compound, case, functional, remark, result
single Ta-for-Si substitution in the top atomic plane of the Si/Ti-terminated C54-TiSi2(131) slab, indexed with a < b < c, rev-vdW-DF2, this method missed its lab check on pure metals, "substitution energy (Ta taken from solid Ta, Si returned to solid Si) 1.76 eV; segregation energy (from the like site 4.6 Å deep, negative if this site is favored) 0.23 eV"
a-WO3, "reaction W-O + HF → W-F + H-O of one molecule with one W-O bond, typical site: r(W–O) = 1.69 Å, attacked W bonded to 6 O, leaving O bonded to 1 W", r2SCAN+rVV10, "barely checked against measurements; a learned potential made the glass; its cells are open ones, with large voids; probably about 0.2 eV too low, to judge by coupled cluster on molecules; the search is unsure in glasses with a metal; the attacked bond doesn't fully break", transition-state energy (relative to the free gas and the empty glass) 0.58 eV; activation barrier (from the molecule's lowest state beside the bond) 1.03 eV
diamond cubic Si, "substitutional S atom neighboring a substitutional Se atom, charge +1, spin 1/2, about C3v symmetry, nucleus: Se with 3 Si at 2.41 Å, part of the defect, 4.19 Å from the atom with the most spin", DD-PBE0 on HSE06 geometries, probably depends on the cell's size; sensitive to the k-mesh, net spin on the atom (in its Voronoi cell) 0.020 electrons
"Si0.5Ge0.5(100) with every dimer's Si capped by OH and its Ge by H, the OH groups on alternate sides of the row", "loss peak (mostly the O-H stretch of OH bonded to Si) in the infrared difference spectrum (after less before, reacting groups only, field normal to the surface, 20 cm-1 line width) of the step O-H* + SiMe3(NMe2) → O-SiMe3* + HNMe2, 1.2 nm² per periodic cell", r2SCAN+rVV10, not checked against measurements; one random arrangement of the alloy; the product may have lower forms, "infrared intensity lost (per cell, as that of one line of the same height) 44 km/mol"